- clean Co(0001), ordered monolayer of the phosphonic acid C18H39O3P (R-PO(OH)2 → RPO3H* + ½ H2, R = octadecyl), 4.76 molecules per nm², 1 per cell: optB88-vdW on rev-vdW-DF2 geometries (remark: not checked against measurements) reaction energy per molecule (from the uncoated surface and the gas, negative if favourable) -3.89 eV